First-principles data

AlN (aluminium nitride) [P6_3mc, no. 186], ordered substitutional alloy with Cd occupying 1/8 of the Al sites, wurtzite structure, neutral Al7CdN8 cell of symmetry P3m1, in tension along [0001], other stresses relaxed by RPBE (remark: not checked against measurements; earlier instabilities weren't tested) -> theoretical tensile strength, taken at the first true-stress peak 27.7 GPa, ε_eng at peak tensile stress 12.5 %, Δσ_ideal/σ_ideal(pure host) -22.1 %
Ge (germanium) [Fd-3m, no. 227], in tension along [210], other stresses relaxed by PBEsol (remark: the same calculation in r2SCAN missed its lab check) -> theoretical tensile strength, taken at the first true-stress peak 11.5 GPa